| formula | case | theory | remark | binding energy of the Co 2p3/2 photoemission line (zero at the Fermi level, calibrated using one measured line) [eV] |
|---|---|---|---|---|
| uncovered (0001) face of cobalt | surface Co atom (bonded to 9 Co, and to C of the adsorbate; 0.1 Å above the adsorbate-free surface's top heavy atom; one of 3 alike) beside reacted GaEt3 (split into C4H10Ga (on Co) and C2H5 (on Co)), adsorbed at a surface density of 1.19 × 10¹⁴ per cm² | RPBE ΔSCF on r2SCAN+rVV10 geometries | its lab check passed, but had no case like this; its calibration, in a metal, may not carry over; other products may be lower; about the mean of a spin-split line | 778.18 |
| clean CoSi$_2$(111) with the surface stacking sequence Si/Co/Si | surface Co atom (bonded to 7 Si, and to C of the adsorbate; 0.7 Å below the adsorbate-free surface's top heavy atom) beside intact adsorbed CO2, adsorbed at a surface density of 0.91 × 10¹⁴ per cm² | r2SCAN ΔSCF on r2SCAN+rVV10 geometries | its lab check passed, but had no case like this; its calibration, in a metal, may not carry over | 778.89 |